First-principles data

Formula; Symmetry; Case; Functional; Remark; E_form [eV atom⁻¹]
Ag1 Al3 Ga3 Sr1; P4mm; -; r2SCAN; -; -0.3
ScAl5As5Se; P1; -; PBEsol; -; -0.5
Pt3 S2 Se4; -; freestanding sheet; SCAN; doubtful: it includes the strain energy of another functional's geometry; -0.5
Ge4 Nb3 Ni4 W1; Pm; -; r2SCAN; -; -0.4